{"compound": "ordered Zr0.5Ti0.5Zn3", "space_group": "P-6m2", "method": "DFT (r2SCAN)", "colour CIELAB (L*)": 75, "colour CIELAB (a*)": 0.00, "colour CIELAB (b*)": 0.00, "colour CIELAB (C*)": 0.00}
{"compound": "Tl2BaPaCl8", "space_group": "Pmmm", "method": "r2SCAN+rVV10", "volume [Å³ per atom]": 30.4}
{"compound": "Sc2TiVO6", "space_group": "R3", "method": "r2SCAN+U", "electron mass (in the ab plane) [m_e]": 15, "electron mass (along c) [m_e]": 28}
{"compound": "Mn6FeCo5", "space_group": "Immm", "method": "DFT (r2SCAN)", "volume [Å³ per atom]": 11.8}
{"compound": "Hf2SnC", "space_group": "R3m", "method": "DFT (r2SCAN)", "electrons per atom (filled shells, Hf 5d)": 3.0, "band centre from the Fermi level (filled shells, Hf 5d) [eV]": -3.14, "electrons per atom (filled shells, Sn 5s)": 1.4, "band centre from the Fermi level (filled shells, Sn 5s) [eV]": -7.75, "electrons per atom (filled shells, Sn 5p)": 2.7, "band centre from the Fermi level (filled shells, Sn 5p) [eV]": -3.31}
{"compound": "PaHBr2", "space_group": "R3m", "method": "r2SCAN+rVV10", "magnetic moment [μB per atom]": 0.50}
{"compound": "K4Pu3ZrS8", "space_group": "R-3m", "method": "r2SCAN+rVV10", "magnetisation [T]": 0.45, "spin polarisation at Fermi level [%]": 100}
{"compound": "Mn2InPaO6", "space_group": "R3", "method": "r2SCAN+U", "energy above hull [meV/atom]": 48, "density [g/cm³]": 7.01, "formation energy with spin-orbit coupling [eV/atom]": -2.646}
{"compound": "K2Cd(SeO3)2", "space_group": "R-3m", "method": "DFT (r2SCAN)", "electrons per atom (filled shells, O 2p)": 5.0, "band centre from the valence band top (filled shells, O 2p) [eV]": -2.28}
{"compound": "C10H4Br4N2", "space_group": "P-1", "method": "r2SCAN+rVV10", "formation energy [eV per atom]": 0.12}
{"compound": "KInSiSe2S", "space_group": "C2/m", "method": "r2SCAN+rVV10", "volume [Å³ per atom]": 28.0}
{"compound": "Tm2Re3Si5", "space_group": "P4/mnc", "method": "DFT (r2SCAN)", "mean Bader basin volume (Tm) [Å³]": 14.6, "mean Bader basin volume (Re) [Å³]": 19.4, "mean Bader basin volume (Si) [Å³]": 14.9}
{"compound": "Mg5O(OH)8", "space_group": "P-3m1", "method": "r2SCAN + spin-orbit coupling", "valence spin splitting [meV]": 0.00, "valence spin splitting coefficient α [eV Å]": 0.00, "conduction spin splitting [meV]": 0.00, "conduction spin splitting coefficient α [eV Å]": 0.00}
{"compound": "C13H18F3NO4", "space_group": "P21", "method": "r2SCAN+rVV10", "calculated band gap [eV]": 4.31}
{"compound": "LaPtCuSn2", "space_group": "P21/m", "method": "DFT (r2SCAN)", "states at Fermi level with spin-orbit coupling [per eV per atom]": 0.42}
{"compound": "InVO4", "space_group": "I41/amd", "method": "DFT (r2SCAN)", "hole mass (in the ab plane) [m_e]": 3.5, "hole mass (along c) [m_e]": 5.0}
{"compound": "Pd3Au3Zn2", "space_group": "P-62m", "method": "DFT (r2SCAN)", "electrons per atom (filled shells, Pd 4d)": 9.5, "band centre from the Fermi level (filled shells, Pd 4d) [eV]": -2.74, "electrons per atom (filled shells, Au 5d)": 9.8, "band centre from the Fermi level (filled shells, Au 5d) [eV]": -4.22, "electrons per atom (filled shells, Zn 3d)": 10, "band centre from the Fermi level (filled shells, Zn 3d) [eV]": -7.40}
{"compound": "Y2MgFeC", "space_group": "P4/mmm", "method": "DFT (r2SCAN)", "states at the Fermi level per eV per atom of its element (Y 4d)": 0.92, "states at the Fermi level per eV per atom of its element (Fe 3d)": 0.69, "states at the Fermi level per eV per atom of its element (C 2p)": 0.12}
{"compound": "ZrTi2Rh", "space_group": "P4/mmm", "method": "DFT (r2SCAN)", "formation energy [eV per atom]": -0.41}
{"compound": "Pr2MgPtO6", "space_group": "P21/c", "method": "DFT (r2SCAN)", "distance to the next valence band [eV]": 0.00}
{"compound": "Y3InO", "space_group": "I4/mmm", "method": "DFT (r2SCAN)", "colour CIELAB (L*)": 75, "colour CIELAB (a*)": 4, "colour CIELAB (b*)": 9, "colour CIELAB (C*)": 10}
{"compound": "Mg2Pd8Te", "space_group": "Immm", "method": "DFT (r2SCAN)", "mean Bader basin volume (Mg) [Å³]": 5.5, "mean Bader basin volume (Pd) [Å³]": 19.0, "mean Bader basin volume (Te) [Å³]": 17.8}
{"compound": "EuAg2Zn3", "space_group": "P6/mmm", "method": "DFT (r2SCAN)", "nearest neighbours (Ag–Zn) [Å]": 2.72, "nearest neighbours (Eu–Ag) [Å]": 3.14}
{"compound": "La3Zn2Si3", "space_group": "Cmcm", "method": "DFT (r2SCAN)", "wavelength (dip in reflectance) [nm]": 460, "reflectance (dip in reflectance) [%]": 43}